Calculated properties

When hydrogen replacing phosphorus in Ga1 P1 is calculated with DD-RSH-CAM, the distance between H and its nearest neighbor Ga in the +2 charge state is 1.67 angstrom, the off-center distance of the H dopant, charge state +2 is 0.62 angstrom, the distance between H and its nearest neighbor Ga in the 0 charge state is 1.57 angstrom, the off-center distance of the H dopant, charge state 0 is 0.95 angstrom, the distance between H and its nearest neighbor Ga in the -1 charge state is 1.77 angstrom and the off-center distance of the H dopant, charge state -1 is 1.14 angstrom.